Computed values

According to GGA-PBE, rhombohedral BePbAs2 [R3m] (-2.4% uniaxial strain along [11-20]) has a cell length c of 20.38 angstrom, a crystal density of 6.385 g/cc, a ⟨dNN⟩ of 2.421 angstrom, a shortest bond length from Be to its first coordination sphere of 2.317 angstrom, a maximum distance from Be to its first-shell neighbors of 2.367 angstrom and a strain averaged over the two transverse directions of 0.550 %.
At the r²SCAN level, hexagonal ZrScInC [P-6m2] (-3% biaxial strain in the (10-10) plane) shows a cell length c of 14.65 angstrom, a crystal density of 6.181 g/cc, a ⟨dNN⟩ of 2.470 angstrom, a shortest bond length from Sc to its first coordination sphere of 2.295 angstrom, a maximum distance from Sc to its first-shell neighbors of 2.361 angstrom and a relative change in the (10-10) interplanar spacing of 1.604 %.
At the r²SCAN level, GaPO4 [I-4] (+2.4% uniaxial strain along [110]) shows a cell length c of 7.355 angstrom, a crystal density of 3.001 g/cc, a ⟨dNN⟩ of 1.580 angstrom, a shortest bond length from P to its first coordination sphere of 1.531 angstrom, a maximum distance from P to its first-shell neighbors of 1.532 angstrom and a strain averaged over the two transverse directions of -0.392 %. Measurements on unstrained GaPO4 (trigonal, P3121) find a density of 3.567 g/cm³.
At the GGA-PBE level, rhombohedral LiCo3Fe3Ge4 [R3m] (-0.5% biaxial strain in the (11-20) plane) shows a cell length c of 19.02 angstrom, a crystal density of 7.738 g/cc, a ⟨dNN⟩ of 2.412 angstrom, a shortest bond length from Ge to its first coordination sphere of 2.388 angstrom, a maximum distance from Ge to its first-shell neighbors of 2.568 angstrom and a relative change in the (11-20) interplanar spacing of 0.354 %.
According to GGA-PBEsol, nickeline (NiAs) [P63/mmc] (-1% biaxial strain in the (10-10) plane) has a cell length c of 4.893 angstrom, a crystal density of 8.049 g/cc, a ⟨dNN⟩ of 2.414 angstrom, a shortest bond length from As to its first coordination sphere of 2.414 angstrom, a maximum distance from As to its first-shell neighbors of 2.417 angstrom and a relative change in the (10-10) interplanar spacing of 1.266 %. As measured, unstrained NiAs (NiAs type, P63/mmc) has a = 3.619, c = 5.049 Å. As measured, unstrained NiAs (niccolite, P63/mmc) has a density of 7.776 g/cm³ (298 K, X-ray diffraction).
According to GGA-PBE, Sr2LaRuO6 [R-3] (+3% biaxial strain in the (11-20) plane) has a cell length c of 14.63 angstrom, a crystal density of 5.449 g/cc, a ⟨dNN⟩ of 2.134 angstrom, a shortest bond length from O to its first coordination sphere of 1.977 angstrom, a maximum distance from O to its first-shell neighbors of 2.012 angstrom and a relative change in the (11-20) interplanar spacing of -2.709 %.
According to GGA-PBEsol, rhombohedral AgBiS2 (silver bismuth disulfide) [R-3m] (+2.4% uniaxial strain along [11-20]) has a cell length c of 18.27 angstrom, a crystal density of 7.411 g/cc, a ⟨dNN⟩ of 2.714 angstrom, a shortest bond length from Bi to its first coordination sphere of 2.824 angstrom, a maximum distance from Bi to its first-shell neighbors of 2.838 angstrom and a strain averaged over the two transverse directions of -0.922 %. Experiment gives unstrained AgBiS2 (phase not stated) a density of 7.02 g/cm³ (300 K, X-ray density). Experiment gives unstrained AgBiS2 (β, matildite, R-3m) a = 4.07, c = 19.06 Å.
According to GGA-PBE, Hf3ZrSi4S4 [I4mm] (-0.8% biaxial strain in the (100) plane) has a cell length c of 16.11 angstrom, a crystal density of 7.200 g/cc, a ⟨dNN⟩ of 2.582 angstrom, a shortest bond length from S to its first coordination sphere of 2.632 angstrom, a maximum distance from S to its first-shell neighbors of 3.168 angstrom and a relative change in the (100) interplanar spacing of 0.402 %.
According to GGA-PBEsol, trigonal MnCoAsCl [P3m1] (at 4 GPa) (remark: doubtful) has a cell length c of 5.953 angstrom.
At the GGA-PBE level, rhombohedral GeSi6C7 [R3m] (-0.5% uniaxial strain along [11-20]) shows a cell length c of 53.58 angstrom, a crystal density of 3.605 g/cc, a ⟨dNN⟩ of 1.900 angstrom, a shortest bond length from C to its first coordination sphere of 1.882 angstrom, a maximum distance from C to its first-shell neighbors of 2.003 angstrom and a strain averaged over the two transverse directions of 0.072 %.
According to PBE+D3(BJ), trigonal Cd2Sb2Te5 [P-3m1] (+1.5% uniaxial strain along [11-20]) (remark: doubtful) has a cell length c of 16.53 angstrom.
According to r²SCAN, tetragonal MgZnSi2As4 [I-4] (-3.6% uniaxial strain along [110]) has a cell length c of 11.10 angstrom, a crystal density of 4.192 g/cc, a ⟨dNN⟩ of 2.386 angstrom, a shortest bond length from Si to its first coordination sphere of 2.349 angstrom, a maximum distance from Si to its first-shell neighbors of 2.370 angstrom and a strain averaged over the two transverse directions of 0.994 %.